Crystal & Case & Method & Remark & Conduction-band offset from the electrode Fermi level (P away from the interface) [eV] & Electron injection barrier at the electrode to which the polarization points [eV] & Hole barrier Φ_h at the interface with negative bound polarization charge [eV] & φ_Bp at the interface where P points from the film into the electrode [eV] \\
\hline
polar Pca2_1 HfO₂(001) slab between the (110) faces of two molybdenum electrodes shorted together & 8 cation planes thick, bcc Mo strained to fit the film, abrupt single-domain model, polarization counted from cubic fluorite, with 1/2 O removed for each outermost cation at its top interface, polarized toward the top interface & TASK on r2SCAN+rVV10 geometries & the same calculation in HSE06 missed its lab check & 2.21 & 1.32 & 3.60 & 4.49 \\
shorted capacitor of wurtzite Al0.67Sc0.33N (0001) on Pt(111) and under Ti(0001) & 8 cation planes thick, ordered alloy with zigzag chains of the rarer cation, fcc Pt and hcp Ti strained to fit the film, single domain, polarized away from the top interface & LDA on r2SCAN+rVV10 geometries & the same calculation in HSE06 missed its lab check; an electrode reconstructed; an interface reacted & 0.83 & 1.90 & 2.13 & 1.06 \\
polar Pca2_1 ZrO₂(111) slab between the (0001) faces of two ruthenium electrodes shorted together & 8 cation monolayers, misfit taken up by straining the hcp Ru, atomically abrupt interfaces, no domain walls, polarization referred to the cubic fluorite structure & r2SCAN+rVV10 & the same calculation in HSE06 missed its lab check & 1.63 & 1.89 & 2.75 & 2.49 \\
wurtzite Al₀.₆₇Sc₀.₃₃N(0001) thin-film capacitor with its top and bottom Mo(110) electrodes shorted together & 8 cation planes thick, ordered alloy with zigzag chains of the rarer cation, bcc Mo strained to fit the film, single domain, with In in place of all the outermost cations at its top interface, polarized toward the top interface & LDA on r2SCAN+rVV10 geometries & the same calculation in HSE06 missed its lab check; an interface reacted & 0.62 & 0.81 & 2.08 & 1.90 \\